Within ωB97X-D3(BJ), the product adduct in the gas-phase ligand-exchange reaction of WH(CH3)5 with AlH3 to give WH2(CH3)4 and AlH2(CH3) (in the singlet electronic state) is found to have a bond order (Mayer) of the additional H···Al bonding interaction between the reactants of 0.36 and a net charge of the first reactant fragment from Hirshfeld population analysis of -0.13 e.
Within ωB97X-D3(BJ), the product adduct in the gas-phase ligand-exchange reaction of TaH3I2 with AlH3 to give TaH4I and AlH2I (in the singlet electronic state) is found to have a bond order (Mayer) of the additional H···Al bonding interaction between the reactants of 0.53 and a net charge of the first reactant fragment from Hirshfeld population analysis of -0.11 e.
Within ωB97X-D3(BJ), the prereaction complex for the ligand exchange TiH2I2(g) + AlH3(g) → TiH3I(g) + AlH2I(g) (in the singlet electronic state) is found to have a bond order (Mayer) of the additional H···Al bonding interaction between the reactants of 0.60 and a net charge of the first reactant fragment from Hirshfeld population analysis of -0.18 e.
Within ωB97X-D3(BJ), the prereaction complex for the ligand exchange TiH3Br(g) + AlH3(g) → TiH4(g) + AlH2Br(g) (in the singlet electronic state) is found to have a bond order (Mayer) of the additional H···Al bonding interaction between the reactants of 0.59 and a net charge of the first reactant fragment from Hirshfeld population analysis of -0.17 e.